| Crystal | Space group | Case | Theory | Theoretical direct band gap [eV] |
|---|---|---|---|---|
| BaCa2GaO4F | I4/mcm | - | DFT-HSE06 | 6.044 |
| wolframite-type ScTaO$_{4}$ | No. 13 | under uniaxial strain of +2.4% in the [010] direction, other dimensions fixed | evGW0@r2SCAN | 6.362 |
| TiSn$_{3}$S$_{6}$Se$_{2}$ | No. 5 | external pressure of 0.5 GPa | DFT-HSE06 | 0.927 |
| RbKNaAs | No. 186 | constrained to the RbKNaSb lattice | LC-ωPBE | 4.246 |